First-principles data

Task: estimate the TASK result for As_Ga near the Al2O3/In0.5Ga0.5As(110) interface (distance into In0.5Ga0.5As from interface 2 of 0.9 Å, interface 2 being the lower (110) face of In0.5Ga0.5As against Al2O3, neighbours 3 As + 1 O) (remark: one site in one model; includes a wider rearrangement of the stack; not converged with the cell's size; the same calculation in HSE06 missed its lab check).
Answer: trap energy ET − EV for the 0/-1 transition, with respect to the In0.5Ga0.5As valence band 0.65 eV